First-principles data

formula; symmetry; case; functional; unit-cell edge length a [Å]; b [Å]; c-axis length [Å]; mean dopant-site bond length (CN = 9) [Å]; volume change per atom [%]
La5AuSn2; Pbam; Sb substituting for Sn, 12.5% Sb; r²SCAN; 8.385; 12.99; 4.870; 3.462; -0.167